The initial uptake of HfI4 after the inhibitor acetic acid (100 Pa; a full layer wherever it stays) on uncovered W(110) vs. NH2/NH-terminated amorphous Si3N4 (4.3 and 4.3 per nm² respectively) (precursor at 10 Pa) was studied in transition-state theory on optB88-vdW//r2SCAN+rVV10 (no better than guessing on published processes) (remark: r2SCAN+rVV10 missed its lab check on sticking probabilities; first steps on ideal surfaces, not a film's selectivity; one patch of a glass that a learned potential made; the limits are for a further step that takes 1 s or no time; the slab has a lower form; this approach missed its lab check on selectivity; uptake on Si3N4 may be too low; uptake on W(110) may be too low), where its lower bound on the uptake rate on W(110) relative to that on Si3N4 at 150 °C, as log10 equals -52.8 and its upper limit of the log10 uptake-rate ratio W(110)/Si3N4 at 150 °C equals -42.7.